First-principles data

When a Cl atom (in Cl2Si; bonded to Si; accepting an H bond from O; one of 2 alike) of the adsorbed product of the step O-H* + O-SiCl3* → (O)2SiCl2* + HCl (earlier: SiCl4 binds at O-H and loses Cl as HCl) on silanol-terminated SiO2 (α-cristobalite, (101) face) with 4.9 single ≡Si–OH sites per nm² (coverage 0.61 per nm²) is calculated with HSE06 ΔSCF on r²SCAN+rVV10 geometries (remark: not checked against measurements; the product may have lower forms), the Cl 2p3/2 BE shift (reference: Cl attached to Si in SiCl4 vapor) is -0.25 eV.

When a Cl atom (bonded to Ti, and to Ga of the surface; one of 4 alike) of intact adsorbed TiCl4 on clean (10-10)-oriented GaN surface (coverage 1.01 per nm²) is calculated with PBEsol ΔSCF on r²SCAN+rVV10 geometries (remark: not checked against measurements; partly dissociated, with a bond stretched by over 18%), the Cl 2p3/2 BE shift (reference: Cl attached to Ti in TiCl4 vapor) is -2.16 eV.

When a Cl atom (in AlCl2; bonded to Al) of reacted AlCl3 (split into AlCl2 (on Hf and O) and Cl (on Hf)) on pristine (001) facet of m-HfO2 (coverage 0.95 per nm²) is calculated with r²SCAN ΔSCF on r²SCAN+rVV10 geometries (remark: not checked against measurements; the surface is metastable, as it has a lower form; other products may be lower), the Cl 2p3/2 BE shift (reference: Cl attached to Al in AlCl3 vapor) is -2.43 eV, the initial-state term of ΔEB(Cl 2p3/2) relative to Cl attached to Al in AlCl3 gas is -1.46 eV and the screening contribution to the Cl 2p3/2 binding energy shift with respect to Cl bound to Al in gaseous AlCl3 is -0.97 eV.

When a Cl atom (bonded to Nb, and to Ru of the surface; one of 2 alike) of intact adsorbed NbCl5 on bare Ru(0001) slab (coverage 0.99 per nm²) is calculated with RPBE ΔSCF on r²SCAN+rVV10 geometries (remark: not checked against measurements), the ΔEB(Cl 2p3/2) + Φ(adsorbate-free surface), relative to the average over 5 Cl bonded to Nb in gaseous NbCl5 is -2.03 eV.

When a Cl atom (bonded to Sn; Cl-Sn 2.34 Å) of intact adsorbed SnCl4 on Si(100)-(2×1) with every dimer capped by one OH and one H, the OH groups aligned on one side of the row (coverage 0.85 per nm²) is calculated with r²SCAN ΔSCF on r²SCAN+rVV10 geometries (remark: not checked against measurements; the surface is metastable, as it has a lower form; at best metastable, as a reacted form is lower; less sure, as electrons probably drifted into a level that the hole pulls down), the Cl 2p3/2 BE shift (reference: Cl attached to Sn in SnCl4 vapor) is -2.90 eV and the screening contribution to the Cl 2p3/2 binding energy shift with respect to Cl bound to Sn in gaseous SnCl4 is -1.41 eV.